According to GW (G0W0@r²SCAN), the zinc telluride ZnTe (space group P6_422) (uniaxial strain ∥ [1-100]: -1.6%) has a calculated band-gap energy of 1.45 eV. As measured, unstrained ZnTe (F-43m) has a band gap of 2.2 eV (approximate).